Calculations on In5Ga3Te8 [I4/mmm] with DFT-LDA yield a DOS near EF (about ±0.4 eV) of 0.416 states/eV per atom.
With TM, we obtain for a neutral H interstitial in MgFeCr4O8 [Imm2] (28-atom cell) a DOS near EF (about ±0.4 eV) of 0.135 states/eV per atom, a spin polarisation near the Fermi level of -95.73 %, a total magnetic moment per cell of 7 Bohr magnetons and a maximum local spin moment of 3.326 Bohr magnetons.